First-principles data

an isolated slab with 6 metal-atom layers built from bulk P21/c ZrO$_2$ in the (001) orientation (1 O replaced by NH on each surface per 27 Å² cell) was studied in r²SCAN+rVV10 (remark: not checked against measurements), where its eff. coordination no., cation layer 1 from the surface, avg. of both faces equals 4.9, its eff. coordination no., cation layer 2 from the surface, avg. of both faces equals 6.3 and its eff. coordination no., cation layer 3 from the surface, avg. of both faces equals 6.5. A free-standing 0.76 nm thick (110) film of Cu (Fm-3m) (6 atomic layers) was studied in PBEsol on rescaled r²SCAN geometries, where its N(E$_F$) equals 0.373 states/(eV atom). the Mg–Rh pair (neutral atoms, isolated) (lowest electronic state located, positive if the negative end points away from Rh) was studied in scalar-relativistic r²SCAN, where its permanent dipole moment (PDM) at R = 0.5 Å equals 2.09 D, its permanent dipole moment (PDM) at R = 0.6 Å equals 2.34 D, its permanent dipole moment (PDM) at R = 0.7 Å equals 1.06 D, its permanent dipole moment (PDM) at R = 0.8 Å equals 0.02 D, its permanent dipole moment (PDM) at R = 0.9 Å equals 0.91 D and its permanent dipole moment (PDM) at R = 1 Å equals 2.15 D. Within r2SCAN meta-GGA, a nearest-neighbor N$_{\mathrm{O}}$–C$_{\mathrm{O}}$ pair in β-Ga$_2$O$_3$ (No. 12) (charge +3, at a 3-fold site of O, C1 symmetry, local vibrational mode: the highest of 2, shared by the defect's C and N) (remark: the structure may be metastable in r2SCAN) is found to have a kinetic energy distribution (KED) fraction for the C atom in the defect of 0.56 and a kinetic energy distribution (KED) fraction for the N atom in the defect of 0.43.